initially bare Si(100), with buckled dimers (p(2×2)), after adding 10.2 Cl per nm², one impact of a neutral 35 eV Ar atom, incident along the normal, aimed at a point 0.1 Å from the highest Si atom, on a line that passes 1.85 Å from Cl 1.0 Å above the top and 0.10 Å from Si at the top, slab at 0 K, depths below the host's highest atom, negative above it; r²SCAN molecular dynamics (remark: one trajectory, not a mean); kinetic energy of the slab (at 43.4 fs): 22.64 eV; kinetic energy of the slab (at 75.1 fs): 12.65 eV; kinetic energy of the slab (at 102.1 fs): 12.72 eV; kinetic energy of the slab (at 129.1 fs): 10.84 eV; kinetic energy of the slab (at 171.1 fs): 11.98 eV; kinetic energy of the slab (at 631.6 fs): 6.70 eV